First-principles data

Calculations on monoclinic Sr₃PtIn (#12) with r²SCAN yield a product of resistivity and electron mean free path along the least favourable axis of 50.6 ×10⁻¹⁶ Ω m².
Calculations on monoclinic Ba₃Al₂Sb₄ (#12) with r2SCAN+rVV10 yield a density of states at the Fermi level of 0.040 per eV per atom.
With r²SCAN, we obtain for orthorhombic LaMg₇Ag₅ (#44) a Bader partial charge averaged over La sites of 1.19 e, a Bader partial charge averaged over Mg sites of 1.19 e and a Bader partial charge averaged over Ag sites of -1.87 e.
With r2SCAN shifted to the HSE06 gap, we obtain for InSb3(PO4)6 (Pc) an absorption threshold for vertical transitions at α = 1 μm⁻¹ of 5.52 eV, a calculated onset–gap separation (E_onset − E_gap) of 0.61 eV, an absorption threshold for vertical transitions at α = 10 μm⁻¹ of 6.18 eV, an α_direct at λ = 589 nm of 0.00 per μm and an ideal solar cell efficiency η (thickness L = 0.5 μm, direct absorption) of 0.0 %.
Calculations on tetragonal NiRu₄Al₅ (#123) with r²SCAN yield a real dielectric function ε_1(633 nm) of -2.8 and an ε_2 at 633 nm of 6.3.
Calculations on tetragonal LuCuOS (#129) with r2SCAN shifted to the HSE06 gap yield a calculated onset–gap separation (E_onset − E_gap) of 0.04 eV, an absorption threshold for vertical transitions at α = 10 μm⁻¹ of 3.95 eV, an α_direct at λ = 589 nm of 0.00 per μm and an ideal solar cell efficiency η (thickness L = 0.5 μm, direct absorption) of 10.5 %.
With r2SCAN with spin–orbit coupling, we obtain for tetragonal Ti₃Au₄Sn₄ (#121) a magnitude of the valence-band spin splitting of 0.00 meV, a VB spin-splitting coefficient α of 0.21 eV Å, a conduction-band spin splitting of 21 meV and a spin-splitting coefficient α_CB of 0.23 eV Å.
With r2SCAN+rVV10, we obtain for monoclinic Y₆RhTe₅ (#12) (remark: metallic, and in good metals electrons carry most of the heat) a Pugh's ratio B/G of 1.62, a longitudinal wave velocity of 4.00 km/s, a transverse elastic wave velocity v_t of 2.32 km/s, a Debye velocity of 2.58 km/s, a θ_Debye of 250 K and a κ_min of 0.51 W m⁻¹ K⁻¹.
With r²SCAN, we obtain for Co2Ni2Pt7 (P-1) a first-neighbor distance r(Ni–Pt) of 2.60 Å and a first-neighbor distance r(Co–Pt) of 2.61 Å.
Calculations on rhombohedral CdGaSbSe (#160) with r2SCAN+rVV10 yield an electron effective mass of 0.07 m_0.
Calculations on rhombohedral NaAgPb₂Br₆ (#146) with r2SCAN+rVV10 shifted to the HSE06 gap yield an absorption threshold for vertical transitions at α = 1 μm⁻¹ of 3.93 eV, a calculated onset–gap separation (E_onset − E_gap) of 0.16 eV, an absorption threshold for vertical transitions at α = 10 μm⁻¹ of 4.04 eV, an α_direct at λ = 589 nm of 0.00 per μm and an ideal solar cell efficiency η (thickness L = 0.5 μm, direct absorption) of 0.1 %.
Calculations on monoclinic TlTiF₄ (#15) with r2SCAN+U yield a largest spin magnetic moment in an atom-centered sphere of 0.70 μB, a mean spin splitting ⟨ΔE_s⟩ of the filled bands (topmost 1 eV) of 0.005 eV, an average spin splitting in the lowest 1 eV of unoccupied states of 0.028 eV and an E(best non-AM order) − E(best AM order) of 0.0 meV per magnetic atom.
With r²SCAN, we obtain for CaMgAuZn (F-43m) a first-neighbor distance r(Ca–Au) of 2.99 Å, a first-neighbor distance r(Ca–Zn) of 2.99 Å and a first-neighbor distance r(Mg–Au) of 2.99 Å.
With r2SCAN+rVV10, we obtain for orthorhombic CdSb₂ (#33) an energy above the hull (EAH) of 38 meV per atom, a cohesive energy E_c of 2.32 eV/atom, a mass per unit volume of 5.58 g/cc and a formation energy with SOC of -0.016 eV/atom.
Calculations on the 121Sb Mössbauer spectrum of Ni3Sb5Te (P2/m) with r²SCAN yield an average isomer shift relative to InSb of -1.16 mm/s.
Calculations on tetragonal Sc₂ZrZnC (#123) with r²SCAN yield an EFG tensor eigenvalue V_zz for C of -0.40 ×10²¹ V/m² and a C-site field-gradient asymmetry parameter of 0.00.
With r2SCAN+U, we obtain for Ni2GaSbO6 (R3) an electron effective mass in the ab plane of 0.34 m_0 and an electron effective mass along the c axis of 0.31 m_0.
With r2SCAN+rVV10, we obtain for monoclinic RbAgZrSe₃ (#11) an electron density-of-states effective mass of 1.1 m_0, an effective density of states at the conduction band edge at 300 K of 3e+19 cm^-3, a ΔE to next CB of 0.15 eV, a hole mass of 0.74 m_0, a density of states effective mass of holes of 1.3 m_0 and a hole effective density of states (Nv) at 300 K of 3.8e+19 cm^-3.
Calculations on Ta5WMo4 (P4/mmm) with r²SCAN yield a density of states at the Fermi level of 0.64 per eV per atom.
Calculations on orthorhombic Ba₃ZrF₁₀ (#63) with r²SCAN yield a calculated smallest direct gap of 6.71 eV.
Calculations on tetragonal Mn₂FeB₂ (#127) with r²SCAN yield an EFG tensor eigenvalue V_zz for Mn of -2.25 ×10²¹ V/m², a Mn-site field-gradient asymmetry parameter of 0.37, an absolute value of eQV_zz/h at the manganese nucleus of 18.0 MHz, a highest-frequency Mn NQR line of 5.25 MHz, an EFG tensor eigenvalue V_zz for Fe of -0.52 ×10²¹ V/m² and a Fe-site field-gradient asymmetry parameter of 0.00.
Calculations on antiperovskite Fe₃SnC (#221) with r²SCAN yield a shear modulus G of 79.8 GPa, a Young's modulus E of 203 GPa, a Poisson coefficient of 0.27, a mass per unit volume of 8.17 g/cc, an incompressibility K of 147 GPa and a universal anisotropy index A^U of 0.15.
With r2SCAN+rVV10, we obtain for orthorhombic Cs₂Li₂HfPo₄ (#21) an electron effective mass along a of 0.71 m_0, an electron effective mass along the c axis of 0.99 m_0 and an electron effective mass along b of 2.1 m_0.
With r²SCAN, we obtain for monoclinic Pd₄CuSb (#12) a density of states at the Fermi energy including spin-orbit interaction of 0.39 per eV per atom.